Simulation summary

Crystal & System & Functional & Remark & Result \\
\hline
trivalent Si center back-bonded to two Si atoms and one O atom near the Si(001)/HfSiO$_{4}$ interface & 0.7 Å into the Si from interface 1, the upper (001) face of Si against HfSiO4, total charge 0, reaction: Si-H → H in one of that atom's back bonds & HISS + transition-state theory with a kT/h prefactor & one path at one site in one model; the same calculation in HSE06 missed its lab check & log10 of the zero-point-corrected forward rate per second (at 125 °C) -15.1; log10 of the zero-point-corrected forward rate per second (at 400 °C) -3.4 \\
N3≡Ga• dangling bond near the SiO$_{2}$/GaN polar-face interfaces & 0.7 Å into the GaN from interface 1, the Ga face, (0001), of GaN against SiO2, total charge 0, reaction: Ga• + H2S → Ga-SH + H & HISS + transition-state theory with a kT/h prefactor & one path at one site in one model; the dangling bond's spin starts on another atom; a route with other bond changes is lower; the released atom ends up bonded, not free; not checked against measurements & log10 of the zero-point-corrected forward rate per second (at 125 °C) -9.2; log10 of the zero-point-corrected forward rate per second (at 400 °C) 0.1; log10 of the zero-point-corrected reverse rate per second (at 125 °C) 0.4; log10 of the zero-point-corrected reverse rate per second (at 400 °C) 5.7 \\
an O vacancy near the interface of SiO2 on 4H-SiC(11-20) & 5.0 Å into the amorphous SiO2 from interface 1, total charge 0, reaction: Si-Si + H2 → Si-H + H-Si & r²SCAN+rVV10 + transition-state theory with a kT/h prefactor & one path at one site in one model; not checked against measurements & log10 of the zero-point-corrected forward rate per second (at 125 °C) -11.3; log10 of the zero-point-corrected forward rate per second (at 400 °C) -1.2; log10 of the zero-point-corrected reverse rate per second (at 125 °C) -23.2; log10 of the zero-point-corrected reverse rate per second (at 400 °C) -8.2 \\
intact Si-Si bond near the interface of SiO$_{2}$ atop strain-relaxed Si$_{0.5}$Ge$_{0.5}$(001) & 0.7 Å into the Si0.5Ge0.5 from interface 2, total charge 0, reaction: Si-Si + HF → Si-F + H-Si & r²SCAN + transition-state theory with a kT/h prefactor & one path at one site in one model; not checked against measurements & log10 of the zero-point-corrected forward rate per second (at 125 °C) -4.0; log10 of the zero-point-corrected forward rate per second (at 400 °C) 3.2; log10 of the zero-point-corrected reverse rate per second (at 125 °C) -7.7; log10 of the zero-point-corrected reverse rate per second (at 400 °C) 0.9 \\
regular silicon-silicon bond near the interface of SiO$_{2}$ with (001) silicon (structural model 3) & 1.6 Å into the Si from interface 1, total charge 0, reaction: Si-Si + HCl → Si-Cl + H-Si & RPBE + transition-state theory with a kT/h prefactor & one path at one site in one model; more than one step, with one saddle converged; not checked against measurements & log10 of the zero-point-corrected forward rate per second (at 125 °C) -3.6; log10 of the zero-point-corrected forward rate per second (at 400 °C) 3.4; log10 of the zero-point-corrected reverse rate per second (at 125 °C) 4.0; log10 of the zero-point-corrected reverse rate per second (at 400 °C) 7.8 \\